With r2SCAN + T-matrix and Boltzmann transport, we obtain for Ge_{In} in zinc indium gallium oxide (ZnInGaO₄) in R3m (ordered host, defect charge +1, carrier scattering of phonons omitted, direction-averaged) (remark: this method missed its lab check on dopants that give free carriers; the defect's scattering is probably a little low; the real, disordered material conducts heat much less well) a lattice thermal conductivity at 300 K (1e17 defects/cm³) of 24.8 W/(m K), a lattice thermal conductivity at 300 K (1e18 defects/cm³) of 24.7 W/(m K), a lattice thermal conductivity at 300 K (1e19 defects/cm³) of 24.5 W/(m K), a lattice thermal conductivity at 300 K (1e20 defects/cm³) of 22.9 W/(m K) and a lattice thermal conductivity at 300 K (1e21 defects/cm³) of 16.7 W/(m K).
With PBEsol (partly with r2SCAN force constants) + T-matrix and Boltzmann transport, we obtain for Zn_{C} in β-SiC (q = +1, S = 3/2, without phonon–carrier scattering, n_def = 1×10²⁰ cm⁻³) (remark: the same calculation in r2SCAN missed its lab check on dopants that give free carriers; the defect's scattering is probably a little low; leaves out scattering by the defect's spin or reorientation; may not be converged in the phonon mesh; from a small supercell, whose images affect the defect strongly) a lattice thermal conductivity at 300 K (free paths limited by boundaries to 20 nm) of 28.2 W/(m K), a lattice thermal conductivity at 300 K (free paths limited by boundaries to 100 nm) of 59.5 W/(m K) and a lattice thermal conductivity at 300 K (free paths limited by boundaries to 1000 nm) of 95.8 W/(m K).
Calculations on Si on Ge's site in rutile GeO2 in P42/mnm (neutral, averaged over directions) with HSE06 (partly with r2SCAN force constants) + T-matrix and Boltzmann transport (remark: the same calculation in r2SCAN missed its lab check) yield a lattice thermal conductivity at 300 K (1e17 defects/cm³) of 52.5 W/(m K), a lattice thermal conductivity at 300 K (1e18 defects/cm³) of 52.4 W/(m K), a lattice thermal conductivity at 300 K (1e19 defects/cm³) of 52.0 W/(m K), a lattice thermal conductivity at 300 K (1e20 defects/cm³) of 48.7 W/(m K) and a lattice thermal conductivity at 300 K (1e21 defects/cm³) of 34.8 W/(m K).
With PBEsol (partly with r2SCAN force constants) + T-matrix and Boltzmann transport, we obtain for Mo_{B} in c-BN (q = +1, S = 2/2, without phonon–carrier scattering, n_def = 1×10²⁰ cm⁻³) (remark: the same calculation in r2SCAN missed its lab check on dopants that give free carriers; leaves out scattering by the defect's spin or reorientation; from a small supercell, whose images affect the defect strongly) a lattice thermal conductivity at 300 K (with only the defect's mass change) of 346 W/(m K).